Calculated properties

Task: estimate the LAK on r2SCAN geometries result for an O atom (bonded to 2 Ga and 1 Zn; 3.93 Å from the defect) at an O vacancy holding one H (charge -1; as H on metal; the missing O was bonded to 2 Ga and 1 Zn; nearest metals Ga at 1.6 Å, Zn at 1.7 Å, Ga at 1.9 Å, Ga at 2.9 Å and Zn at 3.4 Å) in amorphous oxide with a metal composition of In:Ga:Zn = 1:3:2 (remark: such values missed their lab check; a learned potential made the glass; it may ionize in a larger cell; metals trap two of the electrons, and in HSE06 such forms are almost never as stable as charge +1; the sign means little, as η is near 1).
Answer: quadrupole coupling C_Q of ¹⁷O -4.34 MHz

Task: estimate the r2SCAN on r2SCAN+rVV10 geometries result for the reaction Al-O + HCl → Al-Cl + H-O of one molecule with one Al-O bond in LaAlO3 glass (minimum over the sampled bonds of this type) (remark: the same calculation in r2SCAN+rVV10 missed its lab check on reaction energies; a learned potential made the glass; the search is unsure in glasses with a metal; the attacked bond doesn't fully break).
Answer: reaction energy (from the free gas and the empty glass, negative if favourable) -1.14 eV

Q: What does r2SCAN on r2SCAN+rVV10 geometries give for a surface Si atom (bonded to 6 Ni, and to Nb of the adsorbate; 1.5 Å below the adsorbate-free surface's top heavy atom) beside reacted NbCl5 (split into Cl3Nb (on Ni and Si), Cl (on Si) and Cl (on Ni and Si)) on clean NiSi(010) slab (Miller indices referred to the Pnma cell with b shortest) (θ = 0.89 nm⁻²) (remark: the thin slab distorts; the surface is metastable, as it has a lower form; other products may be lower)?
A: The Bader charge of Si (ground state) is 0.29 e and the Bader charge of Si (with the core hole, counting its charge) is -0.45 e.

Task: estimate the HSE06 result for the Ni_i defect in MgO (space group #225) (in the lowest-energy configuration along its migration path) (remark: a rival form or path lies close; not checked against measurements).
Answer: relaxation volume (charge +2, Fermi level at the valence band top) 23.5 Å³ and relaxation volume (charge +2, Fermi level at the conduction band bottom) 44.2 Å³

Task: estimate the DD-r2SCAN result for the (Zr_Si–As_Si) defect complex in α-quartz SiO2 (space group #154) (most stable geometry for each charge state) (remark: not checked against measurements).
Answer: relaxation volume (charge +1, Fermi level at the valence band top) 17.0 Å³, relaxation volume (charge +1, Fermi level at the conduction band bottom) 37.7 Å³, slope of the formation energy with tensile biaxial strain in the (001) plane (charge +1, Fermi level at the valence band top) -63 meV/%, slope of the formation energy with tensile strain under uniaxial stress along [100] (charge +1, Fermi level at the valence band top, minimum over orientations) -65 meV/% and slope of the formation energy with tensile strain under uniaxial stress along [100] (charge +1, Fermi level at the valence band top, maximum over orientations) 46 meV/%

Task: estimate the RPBE//r2SCAN+rVV10 result for the reaction ZnEt2 → ZnEt* + Et* (dissociative adsorption) on bare monoclinic HfO2(-111) (1.31 nm² cell) (remark: not checked against measurements).
Answer: adsorption energy before reaction (negative if bound) 0.52 eV, reaction energy (from the separated reactants to the product) 0.61 eV and reaction energy (from the separated reactants to the product, at the best site found) 0.61 eV

Task: estimate the rev-vdW-DF2 result for the step HCOOH* → CHOH* + O* on p-cymene-precovered Ru(0001) (0.6 p-cymene/nm²) (1.59 nm² cell, cymene: p-cymene) (remark: this method missed its lab check on clean surfaces' barriers; any barrier to entering the layer is left out).
Answer: energy of the transition state relative to the gas-phase reactant -0.29 eV

Q: What does r2SCAN give for a Ga atom (bonded to 4 O; 3.83 Å from the defect) at an O vacancy (charge 0; the missing O was bonded to 3 In and 1 Ga; nearest metals In at 1.7 Å, Ga at 2.1 Å, In at 2.3 Å, In at 2.4 Å and Ga at 3.0 Å) in amorphous indium gallium oxide with an atomic In:Ga ratio of 1:2 (remark: not checked against measurements; a learned potential made the glass; with the core hole its sign may differ)?
A: The initial-state Ga 1s binding-energy shift (relative to its element's mean in the defect-free film) is 0.26 eV and the initial-state Ga 1s binding-energy shift (relative to the same atom without the defect) is 0.25 eV.